Simulation summary

Task: estimate the r2SCAN+rVV10//rev-vdW-DF2 result for the dissociation of adsorbed O3 into adsorbed O2 and O on CO-precovered Rh(111) (9.9 CO per nm²) (lateral cell area: 1.01 nm²) (remark: not checked against measurements; it may split as it lands; the slab's lower magnetic state isn't used).
Answer: reaction energy for separately adsorbed reactants and products -2.12 eV

Q: What does optB88-vdW//rev-vdW-DF2 give for CHOH* → CH* + OH* on CH3C/Ir(111) (CH3C precoverage = 5.8 nm⁻²) (lateral cell area: 1.03 nm²) (remark: not checked against measurements)?
A: The reaction energy for separately adsorbed reactants and products is -0.15 eV.

Task: estimate the optB88-vdW//rev-vdW-DF2 result for the surface reaction HCOOH* → CHOH* + O* on the (0001) face of ruthenium at an initial methylcyclopentadienyl (MeCp) coverage of 1.9 nm⁻² (lateral cell area: 1.59 nm²) (remark: not checked against measurements; an adsorbed state may be short-lived).
Answer: reaction energy for separately adsorbed reactants and products -0.50 eV

Task: estimate the rev-vdW-DF2 result for the elementary step Al(CH3)ClF* → Al(CH3)F* + Cl* on D0₂₃-type ZrAl3(110) with Al termination (remark: this method puts whole depositions too far uphill).
Answer: reaction energy for separately adsorbed reactants and products 0.03 eV

Task: estimate the optB88-vdW//rev-vdW-DF2 result for RuO3(OH)* → RuO3* + OH* on Al/Ru-terminated RuAl(110) (remark: this method puts whole depositions too far uphill).
Answer: reaction energy for separately adsorbed reactants and products -0.11 eV